Calculated properties

rev-vdW-DF2 predicts that BO* on Si-terminated Mo₃Si(110) (remark: this method missed its lab check) has an E_f [BH₃(g)/H₂O(g)/H₂(g) reference] of -1.91 eV.